Relaxed structures from a DFT study of these cases:
- B on Si's site with added H near the interface of SiO2 on Si(001) (model 2)
- B on Si's site near the interface of SiO2 on Si(001) (model 2)

They can include metastable forms and reference structures, such as a clean host or a free molecule. Learned potentials proposed many of the starting structures, and made any amorphous part.

A periodic cell (BH7O84Si166), relaxed in r2SCAN:
258
Lattice="12.1738 0 0 0 12.1738 0 0.0833 -0.0539 29.9199" pbc="T T T"
H 12.126 8.188 0.065
Si 9.067 6.96 0.213
Si 7.021 10.757 0.543
Si 4.104 5.259 0.671
O 7.85 7.949 0.656
Si 0.93 0.417 0.821
O 8.6 5.594 0.947
H 3.522 1.24 1.124
Si 10.055 3.017 1.098
O 3.86 6.81 1.061
Si 11.164 7.768 1.099
O 2.038 11.43 1.149
Si 4.908 1.77 1.224
Si 0.019 4.105 1.223
Si 10.901 11.657 1.265
Si 7.311 8.85 1.938
O 2.983 9.111 1.897
Si 6.143 0.065 2.218
Si 8.731 4.598 2.242
Si 1.129 2.344 2.302
Si 4.733 3.769 2.375
Si 3.538 7.658 2.42
Si 9.912 1.161 2.496
Si 12.05 6.075 2.469
Si 10.992 9.67 2.473
Si 2.51 10.577 2.462
Si 6.734 4.277 3.544
Si 5.586 8.002 3.511
Si 9.025 9.199 3.619
Si 4.349 11.513 3.621
Si 7.916 0.674 3.652
Si 2.954 3.012 3.686
Si 1.792 6.682 3.707
Si 10.274 5.461 3.831
Si 0.634 10.246 3.839
Si 11.645 1.82 3.882
Si 6.125 6.127 4.909
Si 3.674 1.176 4.99
Si 7.289 2.488 5.015
Si 9.623 7.356 5.039
Si 4.943 9.726 5.011
Si 8.485 10.999 5.023
Si 2.387 4.845 5.057
Si 10.971 3.658 5.172
Si 1.217 8.441 5.163
Si 0.054 12.128 5.154
Si 4.287 5.465 6.322
Si 5.461 1.851 6.387
Si 9.107 3.036 6.435
Si 7.854 6.703 6.415
Si 11.486 7.91 6.417
Si 3.097 9.122 6.39
Si 6.7 10.364 6.415
Si 10.33 11.549 6.407
Si 1.899 0.601 6.45
Si 0.625 4.262 6.499
Si 6.091 0.018 7.748
Si 3.71 7.298 7.717
Si 9.736 1.196 7.771
Si 1.282 2.433 7.84
Si 4.836 3.666 7.784
Si 8.499 4.87 7.777
Si 12.094 6.089 7.787
Si 7.271 8.529 7.777
Si 10.926 9.735 7.784
Si 2.484 10.936 7.779
Si 1.762 6.912 8.983
Si 7.921 0.583 9.119
Si 11.586 1.781 9.121
Si 6.685 4.247 9.134
Si 9.102 9.115 9.132
Si 0.614 10.348 9.107
Si 4.29 11.58 9.131
Si 10.316 5.449 9.175
Si 5.464 7.909 9.155
Si 3.031 3.14 9.279
H 2.22 5.609 9.813
Si 3.674 1.21 10.507
Si 7.31 2.391 10.476
Si 11.021 3.608 10.483
Si 6.029 6.058 10.495
Si 9.699 7.303 10.496
Si 1.2 8.572 10.542
Si 4.864 9.758 10.497
Si 8.526 10.941 10.496
Si 12.2 12.14 10.52
B 2.529 4.613 10.642
Si 0.789 4.25 11.698
Si 4.123 5.369 11.729
Si 9.16 2.962 11.808
Si 7.871 6.703 11.848
Si 6.697 10.352 11.848
Si 1.874 0.546 11.889
Si 5.502 1.775 11.877
Si 11.525 7.907 11.865
Si 3.054 9.161 11.882
Si 10.368 11.491 11.873
Si 1.264 2.437 13.129
Si 8.507 4.811 13.087
Si 12.174 6.017 13.08
Si 3.674 7.259 13.097
Si 9.72 1.127 13.21
Si 4.891 3.643 13.16
Si 7.346 8.577 13.218
Si 10.98 9.704 13.326
Si 6.041 12.109 13.27
Si 2.433 10.921 13.359
Si 11.61 1.791 14.439
Si 10.303 5.41 14.428
Si 1.801 6.723 14.373
Si 3.09 3.009 14.504
Si 6.736 4.25 14.506
Si 5.502 7.915 14.48
Si 7.878 0.502 14.598
Si 9.134 9.148 14.702
Si 0.599 10.328 14.772
Si 4.272 11.479 14.754
Si 2.546 4.961 15.683
Si 7.395 2.432 15.839
Si 10.973 3.59 15.767
Si 6.359 6.178 15.798
Si 9.42 7.089 15.85
Si 12.152 0.136 16.009
Si 3.67 1.258 15.971
Si 1.159 8.327 15.972
Si 4.856 9.531 16.096
Si 8.491 10.967 16.157
O 7.883 6.622 16.403
Si 0.614 4.463 16.944
Si 4.229 6.008 17.023
Si 11.489 7.264 17.128
Si 10.102 0.267 17.244
Si 5.571 1.968 17.196
Si 9.347 2.596 17.175
Si 1.794 0.886 17.348
Si 3.211 8.197 17.286
Si 6.743 9.929 17.532
O 12.129 5.832 17.602
O 5.319 3.305 18.091
O 6.053 0.825 18.237
H 2.15 11.923 18.235
Si 1.457 2.978 18.506
O 11.334 8.06 18.53
O 9.128 3.363 18.637
Si 4.268 4.379 18.696
O 3.003 8.512 18.891
O 2.888 3.584 19.03
Si 6.025 11.586 19.009
O 9.906 10.152 19.166
Si 7.279 8.371 19.346
O 8.834 7.833 19.427
Si 10.488 11.644 19.402
O 6.256 7.097 19.489
Si 10.243 8.632 19.55
O 4.53 11.377 19.613
O 0.471 2.91 19.794
O 12.058 11.666 19.862
O 4.867 4.918 20.099
Si 8.896 3.197 20.236
O 7.067 11.673 20.253
O 7.885 1.966 20.494
Si 2.943 8.322 20.501
Si 5.377 6.348 20.649
H 7.049 9.185 20.561
O 9.645 0.057 20.66
O 2.326 0.024 20.8
O 1.445 7.909 20.949
Si 8.113 0.455 21.021
O 10.306 2.872 20.954
O 8.24 4.489 20.969
O 4.074 7.258 20.994
O 10.974 8.657 20.982
Si 3.656 11.272 20.965
Si 11.889 2.736 21.201
O 3.252 9.734 21.208
Si 0.75 12.09 21.178
Si 12.197 7.9 21.726
O 0.159 1.293 21.778
O 11.717 6.361 21.8
O 6.309 5.988 21.933
O 4.554 11.728 22.222
O 0.119 3.836 22.296
Si 7.343 4.783 22.301
O 0.659 10.958 22.301
H 7.921 0.34 22.469
O 6.593 3.409 22.753
Si 12.012 5.276 22.948
O 0.112 8.614 23.19
O 8.254 5.225 23.573
Si 12.222 10.192 23.568
O 1.158 5.778 23.713
Si 4.594 0.012 23.765
O 4.962 1.578 23.758
O 10.713 10.741 23.794
O 10.821 5.297 24.023
Si 6.115 2.64 24.098
O 3.136 11.914 24.418
Si 9.426 4.79 24.611
O 5.705 11.398 24.619
O 9.546 3.175 24.726
O 7.329 1.846 24.837
O 8.204 10.648 24.769
O 0.963 10.481 24.881
O 3.243 5.224 25.016
O 5.62 6.355 24.964
O 6.326 8.882 24.958
Si 9.726 11.097 25.026
O 5.495 3.746 25.09
O 9.67 0.539 25.233
Si 1.657 5.405 25.188
Si 6.725 10.398 25.347
Si 8.835 1.915 25.443
Si 4.75 5.101 25.503
Si 2.386 10.976 25.491
O 0.982 3.979 25.611
Si 6.053 7.606 25.89
O 3.318 9.711 25.88
O 9.197 5.46 26.072
O 1.281 6.624 26.193
O 10.299 10.181 26.229
O 2.919 2.455 26.565
O 7.383 7.255 26.738
O 0.455 1.559 26.819
Si 1.383 2.913 26.771
O 4.858 7.911 26.936
O 2.149 11.753 26.887
O 8.774 2.236 27.024
O 6.668 10.55 26.979
O 4.731 5.165 27.121
H 3.63 2.659 27.183
Si 8.281 6.027 27.28
Si 3.731 9.002 27.285
O 12.015 8.506 27.495
Si 1.09 7.435 27.585
Si 11.124 9.878 27.573
Si 0.902 0.233 27.673
O 7.306 4.817 27.769
O 2.423 8.302 27.927
O 12.002 11.214 27.853
O 5.429 2.925 28.085
O 1.143 3.696 28.149
Si 5.771 4.516 28.158
O 5.497 0.302 28.268
O 4.414 10.06 28.319
Si 5.828 10.875 28.356
O 9.28 0.155 28.497
Si 8.874 1.724 28.538
O 9.159 6.586 28.527
O 0.916 6.284 28.731
O 10.004 9.79 28.767
Si 5.86 1.681 29.046
O 1.27 0.746 29.169
O 7.454 1.824 29.298
Si 1.308 4.794 29.3
O 9.874 2.65 29.408
O 5.489 5.135 29.616
Si 9.388 11.099 29.587
O 2.878 4.731 29.756

A periodic cell (BH7O84Si166, charge -1, net moment 1 μB), relaxed in r2SCAN:
258
Lattice="12.1738 0 0 0 12.1738 0 0.0833 -0.0539 29.9199" pbc="T T T"
H 12.123 8.188 0.071
Si 9.073 6.957 0.221
Si 7.032 10.762 0.553
Si 4.105 5.254 0.681
O 7.857 7.944 0.668
Si 0.932 0.417 0.835
O 8.608 5.581 0.935
H 3.525 1.24 1.117
Si 10.063 3.016 1.104
O 3.855 6.805 1.067
Si 11.169 7.763 1.113
Si 4.91 1.763 1.236
Si 0.026 4.104 1.235
O 2.039 11.428 1.161
Si 10.905 11.652 1.277
O 2.976 9.106 1.894
Si 7.327 8.856 1.95
Si 6.139 0.055 2.236
Si 8.739 4.598 2.244
Si 1.133 2.342 2.316
Si 4.736 3.764 2.383
Si 3.541 7.659 2.427
Si 9.913 1.159 2.499
Si 12.062 6.074 2.483
Si 10.999 9.666 2.488
Si 2.507 10.568 2.475
Si 6.743 4.285 3.539
Si 5.597 8.024 3.5
Si 9.04 9.19 3.643
Si 4.344 11.493 3.644
Si 7.918 0.674 3.66
Si 2.957 3.013 3.697
Si 1.805 6.678 3.726
Si 10.277 5.462 3.837
Si 11.642 1.819 3.893
Si 0.639 10.233 3.86
Si 6.151 6.157 4.871
Si 3.662 1.165 4.996
Si 7.285 2.496 5.017
Si 4.93 9.703 5.044
Si 8.487 10.999 5.034
Si 2.4 4.842 5.079
Si 9.662 7.35 5.076
Si 10.973 3.661 5.179
Si 1.226 8.432 5.191
Si 0.052 12.122 5.161
Si 4.326 5.508 6.297
Si 5.453 1.837 6.385
Si 9.103 3.038 6.44
Si 7.86 6.712 6.408
Si 3.1 9.063 6.449
Si 6.697 10.366 6.421
Si 10.333 11.538 6.421
Si 1.895 0.577 6.465
Si 0.622 4.265 6.516
Si 11.531 7.865 6.479
Si 6.078 0.015 7.759
Si 9.734 1.193 7.775
Si 1.268 2.418 7.834
Si 4.848 3.688 7.752
Si 8.486 4.879 7.774
Si 3.647 7.225 7.804
Si 7.272 8.532 7.779
Si 10.942 9.72 7.794
Si 2.48 10.91 7.79
H 3.252 4.362 7.939
Si 12.194 6.071 7.882
Si 7.912 0.588 9.12
Si 11.585 1.764 9.132
Si 6.672 4.271 9.149
Si 5.452 7.92 9.136
Si 9.106 9.11 9.131
Si 0.633 10.286 9.131
Si 4.269 11.6 9.142
Si 10.323 5.444 9.155
Si 2.955 3.246 9.293
Si 1.903 6.489 9.283
Si 3.644 1.247 10.503
Si 7.29 2.399 10.472
Si 11.015 3.611 10.479
B 2.433 4.87 10.479
Si 6.01 6.09 10.501
Si 9.706 7.296 10.492
Si 1.239 8.451 10.492
Si 4.846 9.765 10.495
Si 8.52 10.941 10.492
Si 0.033 12.106 10.515
Si 0.804 4.307 11.64
Si 4.055 5.408 11.667
Si 9.148 2.97 11.798
Si 7.868 6.711 11.84
Si 11.541 7.918 11.848
Si 6.684 10.362 11.838
Si 1.86 0.558 11.889
Si 5.477 1.794 11.87
Si 3.022 9.167 11.868
Si 10.363 11.493 11.869
Si 1.25 2.479 13.083
Si 4.855 3.687 13.114
Si 8.495 4.819 13.079
Si 12.158 6.025 13.066
Si 3.666 7.277 13.083
Si 9.71 1.135 13.197
Si 7.338 8.587 13.209
Si 10.974 9.704 13.314
Si 2.417 10.928 13.349
Si 6.026 12.124 13.255
Si 11.606 1.814 14.41
Si 10.292 5.419 14.419
Si 1.79 6.734 14.358
Si 3.075 3.026 14.473
Si 6.707 4.264 14.479
Si 5.492 7.923 14.47
Si 7.865 0.514 14.584
Si 9.128 9.153 14.691
Si 4.258 11.489 14.74
Si 0.587 10.336 14.763
Si 2.532 4.97 15.666
Si 7.376 2.448 15.82
Si 10.961 3.599 15.754
Si 6.35 6.186 15.784
Si 9.408 7.096 15.841
Si 3.658 1.276 15.945
Si 12.144 0.155 15.984
Si 1.145 8.333 15.964
Si 4.844 9.54 16.083
Si 8.482 10.976 16.141
O 7.872 6.627 16.401
Si 0.603 4.472 16.929
Si 4.217 6.016 17.006
Si 11.478 7.268 17.12
Si 10.094 0.282 17.223
Si 5.555 1.98 17.177
Si 9.331 2.609 17.157
Si 1.786 0.902 17.326
Si 3.199 8.204 17.272
Si 6.733 9.938 17.517
O 12.117 5.836 17.599
O 5.305 3.311 18.085
O 6.03 0.835 18.225
H 2.143 11.944 18.218
Si 1.448 2.99 18.489
O 11.323 8.055 18.532
O 9.117 3.371 18.628
Si 4.255 4.391 18.68
O 2.998 8.518 18.884
O 2.876 3.599 19.025
Si 6.016 11.595 18.991
O 9.911 10.162 19.157
Si 7.265 8.388 19.336
O 8.822 7.853 19.435
Si 10.487 11.659 19.38
O 6.252 7.106 19.487
Si 10.237 8.642 19.545
O 4.525 11.381 19.611
O 0.466 2.919 19.783
O 12.055 11.679 19.854
O 4.858 4.927 20.088
Si 8.89 3.207 20.225
O 7.06 11.687 20.237
O 7.879 1.979 20.493
Si 2.938 8.328 20.49
O 9.641 0.07 20.64
Si 5.37 6.353 20.639
H 7.026 9.2 20.552
O 2.323 0.033 20.8
O 10.3 2.886 20.947
O 1.44 7.913 20.944
Si 8.11 0.463 21.005
O 8.235 4.498 20.964
O 4.069 7.266 20.991
O 10.968 8.667 20.98
Si 3.651 11.276 20.959
Si 11.884 2.748 21.188
O 3.24 9.74 21.203
Si 0.745 12.103 21.168
Si 12.193 7.91 21.72
O 0.154 1.306 21.77
O 11.712 6.372 21.806
O 6.299 5.989 21.929
O 4.549 11.726 22.22
O 0.115 3.846 22.288
Si 7.338 4.789 22.296
O 0.652 10.973 22.297
H 7.922 0.339 22.453
O 6.594 3.413 22.753
Si 12.008 5.282 22.947
O 0.114 8.626 23.184
O 8.249 5.232 23.569
Si 12.223 10.203 23.563
O 1.153 5.778 23.718
Si 4.596 0.011 23.762
O 4.965 1.577 23.752
O 10.712 10.748 23.795
O 10.816 5.298 24.022
Si 6.114 2.642 24.097
O 3.141 11.92 24.421
Si 9.419 4.795 24.61
O 5.708 11.396 24.615
O 9.538 3.18 24.726
O 7.326 1.849 24.841
O 8.205 10.646 24.772
O 0.966 10.49 24.875
O 3.24 5.23 25.022
O 5.618 6.354 24.969
O 6.324 8.882 24.96
Si 9.726 11.1 25.029
O 5.487 3.745 25.087
O 9.666 0.543 25.233
Si 1.653 5.406 25.194
Si 8.833 1.919 25.447
Si 6.725 10.397 25.35
Si 4.747 5.1 25.509
Si 2.387 10.982 25.494
O 0.981 3.978 25.614
Si 6.05 7.606 25.894
O 3.317 9.715 25.881
O 9.19 5.466 26.07
O 1.276 6.625 26.198
O 10.303 10.184 26.229
O 2.922 2.47 26.569
O 7.38 7.257 26.742
O 0.459 1.56 26.827
Si 1.383 2.916 26.78
O 4.852 7.911 26.936
O 2.152 11.758 26.889
O 8.777 2.239 27.027
O 6.668 10.55 26.98
O 4.732 5.161 27.125
H 3.628 2.647 27.201
Si 8.279 6.03 27.286
Si 3.73 9.006 27.289
O 12.013 8.506 27.497
Si 1.089 7.435 27.592
Si 11.124 9.879 27.578
Si 0.906 0.234 27.683
O 7.305 4.818 27.769
O 2.421 8.307 27.927
O 12.007 11.212 27.851
O 5.431 2.922 28.095
O 1.139 3.7 28.155
Si 5.771 4.514 28.167
O 5.505 0.302 28.272
O 4.418 10.063 28.319
Si 5.837 10.875 28.367
O 9.293 0.161 28.5
Si 8.882 1.728 28.544
O 9.159 6.593 28.529
O 0.922 6.284 28.736
O 10.001 9.795 28.767
Si 5.865 1.678 29.059
O 1.275 0.741 29.178
O 7.461 1.826 29.3
Si 1.311 4.793 29.313
O 9.881 2.658 29.408
O 5.491 5.138 29.621
Si 9.394 11.105 29.596
O 2.886 4.727 29.751

A periodic cell (BH7O84Si166, charge -2), relaxed in r2SCAN:
258
Lattice="12.1738 0 0 0 12.1738 0 0.0833 -0.0539 29.9199" pbc="T T T"
H 12.1 8.176 0.065
Si 9.064 6.944 0.23
Si 7.027 10.746 0.566
Si 4.104 5.245 0.693
O 7.843 7.924 0.678
Si 0.931 0.409 0.844
O 8.601 5.557 0.923
H 3.524 1.232 1.108
Si 10.062 3.006 1.113
O 3.852 6.797 1.072
Si 11.16 7.752 1.119
Si 4.908 1.757 1.241
Si 0.025 4.094 1.247
O 2.037 11.418 1.161
Si 10.903 11.638 1.278
O 2.983 9.101 1.894
Si 7.313 8.835 1.966
Si 6.135 0.048 2.241
Si 8.736 4.589 2.248
Si 1.134 2.332 2.325
Si 4.734 3.755 2.394
Si 3.535 7.651 2.437
Si 9.909 1.145 2.498
Si 12.057 6.067 2.489
Si 10.994 9.655 2.494
Si 2.506 10.561 2.481
Si 5.585 7.996 3.526
Si 6.744 4.272 3.55
Si 9.03 9.182 3.644
Si 4.341 11.492 3.65
Si 7.917 0.664 3.666
Si 2.953 3.011 3.713
Si 1.799 6.673 3.731
Si 10.27 5.454 3.84
Si 11.634 1.809 3.893
Si 0.638 10.224 3.865
Si 6.127 6.118 4.91
Si 3.667 1.165 5.013
Si 7.284 2.48 5.027
Si 4.928 9.703 5.046
Si 8.489 10.99 5.04
Si 2.388 4.843 5.091
Si 9.649 7.346 5.072
Si 10.977 3.652 5.178
Si 1.222 8.425 5.202
Si 0.054 12.119 5.164
Si 4.297 5.483 6.337
Si 5.457 1.849 6.404
Si 9.106 3.036 6.436
Si 7.856 6.7 6.417
Si 6.7 10.358 6.426
Si 10.335 11.54 6.427
Si 1.891 0.585 6.476
Si 0.617 4.276 6.526
Si 11.504 7.88 6.475
Si 3.1 9.08 6.451
Si 6.083 0.012 7.758
Si 9.736 1.197 7.777
Si 1.274 2.434 7.838
Si 4.817 3.671 7.783
Si 8.486 4.867 7.781
Si 3.692 7.258 7.787
Si 7.288 8.529 7.785
Si 10.955 9.733 7.804
Si 2.476 10.917 7.799
Si 12.132 6.08 7.856
H 2.338 5.041 7.958
Si 7.917 0.586 9.12
Si 11.591 1.765 9.126
Si 6.668 4.251 9.127
Si 1.984 6.248 9.084
Si 5.473 7.928 9.143
Si 9.12 9.112 9.133
Si 4.276 11.597 9.144
Si 10.303 5.451 9.162
Si 0.65 10.258 9.155
Si 2.982 3.255 9.264
Si 1.277 8.355 10.421
Si 3.648 1.272 10.469
Si 7.302 2.401 10.472
Si 11.026 3.616 10.474
B 2.461 4.827 10.518
Si 6.02 6.077 10.49
Si 9.715 7.302 10.504
Si 4.848 9.763 10.5
Si 8.526 10.941 10.493
Si 0.042 12.102 10.504
Si 0.817 4.31 11.641
Si 4.065 5.409 11.67
Si 9.161 2.972 11.794
Si 7.87 6.714 11.836
Si 11.577 7.929 11.82
Si 2.998 9.157 11.837
Si 6.686 10.365 11.838
Si 1.876 0.565 11.869
Si 5.478 1.795 11.859
Si 10.375 11.494 11.864
Si 1.256 2.477 13.075
Si 4.871 3.689 13.111
Si 8.504 4.822 13.076
Si 12.162 6.034 13.054
Si 3.673 7.288 13.07
Si 9.722 1.136 13.193
Si 7.342 8.59 13.207
Si 10.986 9.697 13.299
Si 2.433 10.927 13.324
Si 6.034 12.131 13.252
Si 1.798 6.735 14.344
Si 11.616 1.815 14.407
Si 10.301 5.427 14.413
Si 3.083 3.028 14.463
Si 6.719 4.263 14.479
Si 5.495 7.927 14.465
Si 7.874 0.519 14.58
Si 9.139 9.156 14.681
Si 0.6 10.341 14.743
Si 4.264 11.492 14.731
Si 10.969 3.604 15.748
Si 2.539 4.972 15.656
Si 7.387 2.45 15.823
Si 6.359 6.191 15.777
Si 9.414 7.1 15.834
Si 3.668 1.281 15.937
Si 1.155 8.339 15.948
Si 12.156 0.154 15.977
Si 4.85 9.545 16.079
Si 8.492 10.978 16.133
O 7.878 6.636 16.404
Si 0.61 4.481 16.92
Si 4.224 6.019 16.997
Si 11.488 7.277 17.106
Si 10.106 0.282 17.215
Si 5.561 1.981 17.175
Si 9.344 2.61 17.153
Si 1.795 0.91 17.319
Si 3.205 8.207 17.263
Si 6.741 9.942 17.51
O 12.128 5.846 17.594
O 5.31 3.311 18.087
O 6.028 0.838 18.233
H 2.153 11.961 18.224
Si 1.454 2.998 18.48
O 11.335 8.064 18.522
O 9.132 3.371 18.631
Si 4.26 4.396 18.672
O 3.002 8.516 18.882
O 2.88 3.607 19.027
Si 6.025 11.594 18.988
O 9.916 10.165 19.165
Si 7.275 8.392 19.327
O 8.832 7.852 19.43
Si 10.496 11.662 19.37
O 6.265 7.108 19.49
Si 10.246 8.642 19.535
O 4.537 11.372 19.618
O 0.474 2.927 19.782
O 12.063 11.676 19.853
O 4.865 4.928 20.083
Si 8.901 3.207 20.224
O 7.068 11.69 20.238
O 7.888 1.981 20.497
Si 2.944 8.324 20.484
H 7.041 9.199 20.549
O 9.653 0.077 20.634
Si 5.378 6.353 20.634
O 2.332 0.029 20.806
O 1.448 7.902 20.946
Si 8.121 0.464 21
O 10.308 2.89 20.954
O 8.243 4.497 20.968
O 4.078 7.266 20.99
O 10.976 8.659 20.973
Si 3.658 11.269 20.961
Si 11.894 2.75 21.184
O 3.24 9.734 21.205
Si 0.752 12.102 21.165
Si 12.199 7.905 21.715
O 0.164 1.307 21.766
O 11.716 6.368 21.81
O 6.302 5.984 21.929
O 4.553 11.715 22.227
O 0.124 3.843 22.292
Si 7.34 4.784 22.295
O 0.653 10.976 22.298
H 7.938 0.338 22.45
O 6.596 3.407 22.752
Si 12.01 5.277 22.95
O 0.118 8.624 23.179
O 8.247 5.224 23.575
Si 12.223 10.201 23.56
O 1.15 5.776 23.728
Si 4.598 0.004 23.766
O 4.968 1.571 23.754
O 10.711 10.742 23.793
O 10.813 5.292 24.021
Si 6.117 2.638 24.097
O 3.143 11.915 24.426
Si 9.418 4.788 24.614
O 5.71 11.392 24.623
O 9.54 3.173 24.73
O 7.329 1.846 24.843
O 8.205 10.638 24.775
O 0.966 10.488 24.873
O 3.238 5.218 25.022
O 5.61 6.35 24.969
O 6.322 8.876 24.962
Si 9.727 11.091 25.03
O 5.489 3.741 25.084
O 9.666 0.535 25.232
Si 1.652 5.399 25.201
Si 6.725 10.39 25.358
Si 8.835 1.912 25.452
Si 4.745 5.093 25.512
Si 2.385 10.977 25.496
O 0.979 3.971 25.619
Si 6.046 7.6 25.896
O 3.313 9.708 25.883
O 9.189 5.459 26.074
O 1.28 6.618 26.205
O 10.307 10.174 26.224
O 2.922 2.47 26.576
O 7.377 7.247 26.738
O 0.46 1.554 26.831
Si 1.382 2.912 26.79
O 4.849 7.907 26.937
O 2.149 11.753 26.89
O 8.782 2.228 27.031
O 6.669 10.54 26.985
O 4.73 5.155 27.126
H 3.625 2.639 27.214
Si 8.275 6.022 27.291
Si 3.729 9.004 27.293
O 12.014 8.499 27.496
Si 1.089 7.428 27.602
Si 11.121 9.871 27.58
Si 0.904 0.227 27.689
O 7.298 4.81 27.766
O 12.004 11.206 27.847
O 2.421 8.304 27.932
O 5.426 2.915 28.096
O 1.136 3.698 28.159
Si 5.765 4.506 28.173
O 5.512 0.297 28.27
O 4.418 10.062 28.317
Si 5.841 10.87 28.378
O 9.28 0.15 28.505
O 9.151 6.589 28.531
Si 8.882 1.721 28.552
O 0.923 6.276 28.741
O 9.994 9.787 28.76
Si 5.862 1.673 29.067
O 1.274 0.732 29.182
O 7.458 1.831 29.299
Si 1.309 4.785 29.328
O 9.884 2.649 29.41
O 5.487 5.133 29.623
Si 9.389 11.092 29.604
O 2.888 4.721 29.752
